[WC] Mg3SeTe2 [Cc], (010) surface, 6.7 Å film: calculated Eg (direct) = 2.465 eV
[hybrid DFT (HSE06)] (10-11) ilmenite-type zinc metatitanate surface [R-3], 8.4-Å-thick slab: calculated Eg (direct) = 4.595 eV; vs expt.: bulk ZnTiO3 (R-3): band gap = 3.06 eV
[HSE03+SOC] ZrSe2I2 [C2/m], sheet, 4 layers: calculated Eg (direct) = 1.677 eV
[hybrid DFT (HSE06)] (010) Cs2SnHg2Te4 surface [C2/m], 9.4-Å-thick slab: calculated Eg (direct) = 1.351 eV
[HSEsol] Ba2HgSb2 [Cmc21], (100) surface, 7.3 Å film: calculated Eg (direct) = 1.053 eV
[hybrid DFT (HSE06)] (100) germanium-III surface, H-passivated thin film, t = 14.8 Å: calculated Eg (direct) = 1.536 eV
[hybrid DFT (HSE06)] (001) BaNCOI surface [Pnma], 17.7-Å-thick slab: calculated Eg (direct) = 4.988 eV
[DFT (r2SCAN)] MgZrSe2 [P63/mmc]: calculated Eg (direct) = 1.068 eV